Computed values

HSE06+D3 predicts that a 2D sheet of In2S3 [Cm, monoclinic] (3L) has a ⟨dNN⟩ of 2.494 Å, a vertical distance between the top and bottom atoms of 24.49 Å and an average interlayer spacing of 9.221 Å.

r²SCAN gives the (100) surface of Zr2AgAl [I4/mmm] (4.3 Å film) a ⟨dNN⟩ of 2.841 Å, an extent of the slab's atomic coordinates along the surface normal of 2.191 Å and a shortest interatomic distance of 2.838 Å.

r²SCAN predicts that the (110) surface of NbW4Mo [Amm2] (7.8 Å film) has a ⟨dNN⟩ of 2.602 Å, an extent of the slab's atomic coordinates along the surface normal of 6.355 Å and a shortest interatomic distance of 2.515 Å.

HSE gives an ordered Mg0.5Cd0.5Te(110) slab [Pmc21, orthorhombic] (slab thickness = 4.0 Å) a ⟨dNN⟩ of 2.737 Å, an extent of the slab's atomic coordinates along the surface normal of 2.086 Å and a shortest interatomic distance of 2.722 Å.

r²SCAN predicts that a BaMg2Zn2Ge2(11-20) slab [R-3m, rhombohedral] (slab thickness = 4.5 Å) has a ⟨dNN⟩ of 2.725 Å, an extent of the slab's atomic coordinates along the surface normal of 2.674 Å and a shortest interatomic distance of 2.551 Å.

r²SCAN gives a Mo3InS3(0001) slab [P63/m, hexagonal] (slab thickness = 11.1 Å) a ⟨dNN⟩ of 2.538 Å, an extent of the slab's atomic coordinates along the surface normal of 8.922 Å and a shortest interatomic distance of 2.423 Å.

GGA-PBEsol gives a (110) slab of Sc2Au3Ag (thickness ~12 Å, Cu replacing the outermost Ag atoms) a ⟨dNN⟩ of 2.785 Å, a vertical distance between the top and bottom atoms of 9.942 Å and a minimum distance d_min from a substitution site to any atom in the rest of the slab of 2.670 Å.

r²SCAN gives a SrAu2SiSe4(100) slab [I222, orthorhombic] (slab thickness = 6.6 Å) a ⟨dNN⟩ of 2.437 Å, an extent of the slab's atomic coordinates along the surface normal of 6.793 Å and a shortest interatomic distance of 2.308 Å.

r²SCAN gives an Ir5Rh4(001) slab [Immm, orthorhombic] (slab thickness = 22.8 Å) a ⟨dNN⟩ of 2.674 Å, an extent of the slab's atomic coordinates along the surface normal of 20.89 Å and a shortest interatomic distance of 2.627 Å.

HSE predicts that a Pb3S2Br2(001) slab [C2/m, monoclinic] (slab thickness = 7.6 Å) has a ⟨dNN⟩ of 2.823 Å, an extent of the slab's atomic coordinates along the surface normal of 5.507 Å and a shortest interatomic distance of 2.679 Å.

GGA-PBEsol gives an inverse Heusler Fe2CoAl(110) slab (slab thickness = 8.0 Å) a ⟨dNN⟩ of 2.389 Å, an extent of the slab's atomic coordinates along the surface normal of 6.302 Å and a shortest interatomic distance of 2.358 Å.

GGA-PBEsol predicts that a (110) film of GdPdBi (about 12 Å thick, with Ce for the outermost Gd) has a ⟨dNN⟩ of 2.828 Å, a vertical distance between the top and bottom atoms of 9.666 Å and a minimum distance d_min from a substitution site to any atom in the rest of the slab of 2.850 Å.

GGA-PBEsol predicts that a TlNbOF4(100) slab [C2, monoclinic] (slab thickness = 4.6 Å) has a ⟨dNN⟩ of 2.011 Å, an extent of the slab's atomic coordinates along the surface normal of 3.733 Å and a shortest interatomic distance of 1.783 Å.

r²SCAN predicts that a ScCu3Ga2(10-10) slab [P63/mmc, hexagonal] (slab thickness = 10.7 Å) has a ⟨dNN⟩ of 2.515 Å, an extent of the slab's atomic coordinates along the surface normal of 9.523 Å and a shortest interatomic distance of 2.432 Å.

GGA-PBEsol gives a BaPdSbO6(11-20) slab [P312, trigonal] (slab thickness = 5.3 Å) a ⟨dNN⟩ of 1.968 Å, an extent of the slab's atomic coordinates along the surface normal of 5.134 Å and a shortest interatomic distance of 1.826 Å.

r2SCAN+D3(BJ) gives a sheet of ZrSnSe4 [Pmn21] (1 layer) a ⟨dNN⟩ of 2.690 Å, a vertical distance between the top and bottom atoms of 3.159 Å, a cell length a of 3.791 Å and a unit-cell parameter b of 6.678 Å.

GGA-PBEsol predicts that a (100) slab of Zr2PdNi2 (thickness t ≈ 10 Å (ordered-cell indices), Au substitution at the outermost Ni sites) has a ⟨dNN⟩ of 2.566 Å, a vertical distance between the top and bottom atoms of 9.206 Å and a minimum distance d_min from a substitution site to any atom in the rest of the slab of 2.653 Å.

GGA-PBEsol predicts that a (001) slab of La3Pt3P2 (thickness t ≈ 8 Å (ordered-cell indices), Au substitution at the outermost Pt sites) has a ⟨dNN⟩ of 2.723 Å, a vertical distance between the top and bottom atoms of 5.943 Å and a minimum distance d_min from a substitution site to any atom in the rest of the slab of 2.549 Å.

GGA-PBEsol predicts that a U2Co2Al(100) slab [P4/mbm, tetragonal] (slab thickness = 14.0 Å) has a ⟨dNN⟩ of 2.537 Å, an extent of the slab's atomic coordinates along the surface normal of 12.72 Å and a shortest interatomic distance of 2.461 Å.

r²SCAN gives a Mg6Si2N(111) slab [Fm-3m, cubic] (slab thickness = 4.9 Å) a ⟨dNN⟩ of 2.290 Å, an extent of the slab's atomic coordinates along the surface normal of 2.464 Å and a shortest interatomic distance of 2.107 Å.

r2SCAN+rVV10 predicts that a sheet of W3MoS4Te4 [Cm] (2 layers) has a ⟨dNN⟩ of 2.525 Å, a vertical distance between the top and bottom atoms of 10.72 Å and an average interlayer spacing of 7.036 Å.

r²SCAN predicts that a BaIrGa2(10-10) slab [P63/mmc, hexagonal] (slab thickness = 7.4 Å) has a ⟨dNN⟩ of 2.661 Å, an extent of the slab's atomic coordinates along the surface normal of 6.017 Å and a shortest interatomic distance of 2.434 Å.

HSE gives the (010) surface of MgHg2Te3 [Imm2] (6.9 Å film) a ⟨dNN⟩ of 2.779 Å, an extent of the slab's atomic coordinates along the surface normal of 4.902 Å and a shortest interatomic distance of 2.761 Å.

r²SCAN predicts that a NbPtGe(010) slab [P21/m, monoclinic] (slab thickness = 7.8 Å) has a ⟨dNN⟩ of 2.535 Å, an extent of the slab's atomic coordinates along the surface normal of 6.524 Å and a shortest interatomic distance of 2.440 Å.